DFT results

Calculations on an O vacancy holding one H in amorphous Ga-Zn oxide (Ga:Zn = 1:1) (24 sampled sites that can trap electrons, Fermi level at the conduction band minimum) with DD-PBE0 (remark: a learned potential made the glass; not checked against measurements) yield a percentage of sites whose stable charge state is -1 of 92 % and a percentage of sites whose stable charge state is +1 of 8 %.
Calculations on hydrogen interstitial (H_i) in a-In-Ga-Zn-O with In:Ga:Zn = 1:3:2 (32 sampled electron trap sites, EF at the CBM) with DD-PBE0 (remark: a learned potential made the glass) yield a percentage of sites whose stable charge state is -1 of 66 % and a percentage of sites whose stable charge state is +1 of 34 %.
Calculations on an O vacancy holding one H in amorphous Ga-Zn oxide (Ga:Zn = 2:1) (24 sampled electron trap sites, EF at the CBM) with DD-PBE0 (remark: a learned potential made the glass; not checked against measurements) yield a percentage of sites whose stable charge state is -1 of 83 % and a percentage of sites whose stable charge state is +1 of 17 %.
Calculations on interstitial H in amorphous Ga2O3 (32 sampled sites that can trap electrons, Fermi level at the conduction band minimum) with DD-PBE0 (remark: a learned potential made the glass) yield a percentage of sites whose stable charge state is -1 of 100 %.